DFT results

- ZnCdN$_4$F$_4$ [C2/m]: r2SCAN+D3(BJ) density 3.465 g/cm³, mean NN distance 1.682 Å, a-axis lattice constant 16.34 Å, unit-cell edge length b 3.328 Å, cell parameter along the c axis 5.815 Å, conventional unit-cell parameter β 110.1 degrees
- BaCuSn$_3$ [I4mm]: TM V/N 26 A^3/atom
- Ta$_2$Nb$_2$Mn [Fmmm]: r2SCAN+rVV10 DOS within ~0.4 eV of E$_F$ 0.824 states/eV per atom
- RbFeF6 [R-3m]: GGA-PBEsol Voigt–Reuss–Hill shear modulus 6.58 GPa, polycrystalline Young's modulus (Hill) 17.29 GPa, elastic constant C$_{11}$ 26.80 GPa, elastic constant C$_{12}$ 11.48 GPa, elastic constant C$_{13}$ 7.05 GPa, elastic constant C$_{33}$ 34.07 GPa
- HgHf$_2$Ti [P4/mmm]: HSE06 calculated E$_g$ 0.0 eV
- NiCu$_2$ [I4/mmm]: vdW-DF-C09 (remark: without LO-TO splitting) highest optical phonon frequency at Γ 293 1/cm
- ordered Ge$_{0.25}$Sn$_{0.625}$Si$_{0.125}$ [Cmm2], +1.5% (001) biaxial strain: LDA DOS within ~0.2 eV of E$_F$ 0.127 states/eV per atom
- Cd$_4$MgHgSe$_5$Te [Cm]: PET-OMat-S (machine-learned potential) enthalpy of formation -0.6 eV atom⁻¹